| crystal | space group | system | lab value | theory | remark | theoretical bandgap [eV] |
|---|---|---|---|---|---|---|
| In2IrSr | - | slab model of the (001) surface, thickness t ≈ 8 Å | - | r2SCAN | - | 0.00 |
| Lu2O7Zr2(110) slab | C2/m, monoclinic | film 10.9 angstroms in thickness | - | HISS | - | 5.75 |
| CaIn7Ir2(100) slab | I4/mmm, tetragonal | film 9.1 angstroms in thickness | - | r²SCAN+SOC | - | 0.00 |
| Fe2MnNi3(110) slab | Amm2, orthorhombic | film 6.1 angstroms in thickness | - | HSE06 | - | 0.00 |
| Rb2ReCl6 | Fm-3m | (111) surface, 23.0 Å film | - | HSEsol | not the ground state | 2.83 |
| Al2Cu3ScSe8Si | P-4, tetragonal | - | - | HSE06 | - | 2.71 |
| Ca2Mg3Y | P4/mmm, tetragonal | - | - | HSE06 | - | 0.00 |
| PbSe2Sn2Te(11-20) slab | P3m1, trigonal | film 4.3 angstroms in thickness | - | PBEsol | - | 1.16 |
| CaAu2GaAl | - | (100) film, about 8 Å thick, with Mg for the outermost Al | - | r2SCAN | - | 0.00 |
| O4TiV | C2221, orthorhombic | - | - | WC | - | 0.00 |
| PdSe (palladium(II) selenide) | P42/mmc, tetragonal | (101) facet, film 6.3 angstroms in thickness | bulk PdSe (P42/m): band gap 0.2 eV (thermal gap) | HSE06 | - | 0.97 |
| MoTa7(100) slab | I4/mmm, tetragonal | film 11.5 angstroms in thickness | - | HSE06 | - | 0.00 |
| C2SeTeZr4(11-20) slab | P-6m2, hexagonal | film 5.2 angstroms in thickness | - | HSEsol | - | 0.00 |
| Ga2VZr6 | - | slab model of the (10-10) surface, ca. 13 Å thick, in the ordered crystal's own setting, outermost Ga sites occupied by In | - | HISS | - | 0.00 |
| Ir2MoTi3 | Cmmm, orthorhombic | - | - | PBEsol | - | 0.00 |
| CdCl6CsTl(11-20) slab | P312, trigonal | film 10.2 angstroms in thickness | - | HSE06 | - | 3.40 |
| NbSSe3W | Pmn21, orthorhombic | atomically thin sheet, 2 layers thick | - | LDA | - | 0.00 |
| LaNi4Ge2 | I4/mcm | (101) surface, 7.8 Å film | - | HSE06 | - | 0.00 |
| AsSbTe3 | Pnma, orthorhombic | atomically thin sheet, 3 layers thick | - | HSE06+D3 | - | 0.93 |
| AsInSeZn(11-20) slab | R3m, rhombohedral | film 8.3 angstroms in thickness | - | HISS | - | 2.33 |
| Cd2HgMgTe4 | I-4, tetragonal | - | - | WC | - | 0.64 |
| RuNbO4 | P-421m | - | - | r2SCAN | - | 0.00 |
| ScZr2Zn6 | - | (10-10) film, about 13 Å thick ({11-20} on the underlying hexagonal axes), with In for the outermost Zn | - | HSE06 | - | 0.00 |
| Al4ScY5(110) slab | P4/mmm, tetragonal | film 10.1 angstroms in thickness | - | HSE06 | - | 0.00 |